DFT results

Compound & Symmetry & Case & Theory & Remark & Result \\
\hline
Mg$_{2}$Cd$_{2}$HgSeTe$_{4}$ & Cm & -3% biaxial strain in the (010) plane & mBJ & - & computed band gap E$_{g}$ 1.54 eV \\
KCu$_{2}$BiCl$_{6}$ & R-3 & - & TM & - & effective mass of electrons 0.77 mₑ \\
SrThCl$_{6}$ & R-3 & - & SevenNet-0 (machine-learned potential) & doubtful: it relaxed to a cell whose proportions differ from the given one's by over 8% & lowest optical phonon frequency at Γ (imaginary shown as negative) 40.42 1/cm \\
LaPd$_{2}$Sn & R-3m & - & HSE06 & - & mean atomic volume 22.3 Å³ per atom \\